DFT results

## Pd(111) (clean surface), surface Pd atom (bonded to 9 Pd, and to N and Ti of the adsorbate; 0.2 Å above the adsorbate-free surface's top heavy atom; one of 2 alike) beside the adsorbed product of the step Ti(NMe2)4 → Ti(NMe2)3* + NMe2*, 0.95 nm⁻² coverage
RPBE ΔSCF on r²SCAN+rVV10 geometries results
remark: its lab check passed, but had no case like this; the product may have lower forms
Pd 3d5/2 binding energy (referenced to the Fermi level, calibrated to one measured line): 335.42 eV
Pd 3d5/2 binding energy shift relative to the substrate peak: 0.33 eV

## arsenic-doped CdTe (F-43m) with a dopant concentration of 4.5×10²⁰ atoms/cm³ (3.12% of the tellurium replaced), periodically arranged neutral dopants, cell fixed to the undoped r2SCAN+rVV10 one
DFT (r2SCAN) results
remark: not checked against measurements
Δ(E<sub>VBM</sub> − E<sub>F</sub>) on switching on spin-orbit coupling for the pristine host in the rigid-band approximation (RBA) at the same p-type carrier density: 0.107 eV